Calculated properties

SmNi2Sn2 (P21/m), (001) surface, no spin / r²SCAN / surface energy: 1.3 J/m²